First-principles data

Crystal & Symmetry & Case & Method & Result \\
\hline
YNiCuSi2 & I-4m2 & (100) surface, 7.9 Å film & HSE & WF 4.17 eV \\
orthorhombic Ti$_2$NbAl$_3$ & Cmmm & zinc atom occupying an aluminum lattice site (Zn$_{\mathrm{Al}}$) (next to 4 Al, 2 Nb and 6 Ti), 1/18 substitution & LDA & electronic density of states near the Fermi level (within about 0.4 eV) 0.730 states/eV per atom \\
tetragonal W$_2$Mo & I4/mmm & (110) surface plane, t$_{film}$ = 11.1 Å & LDA & electronic density of states near the Fermi level (within about 0.2 eV) 0.800 states/eV per atom \\
cubic ScCoPdAl & F-43m & neutral cobalt-on-aluminum antisite defect (Co$_{\mathrm{Al}}$), 32-atom supercell, referenced to the pure elements & MACE-MPA-0 (machine-learned potential) & formation energy 2.09 eV \\